DFT results

[r2SCAN+rVV10] Ni-Pt compound Ni2Pt (space group No. 164): density of states within about 0.4 eV of the Fermi level = 1.062 states/eV per atom, spin polarisation near the Fermi level = -70.35 %, largest spin moment on one atom = 0.901 μB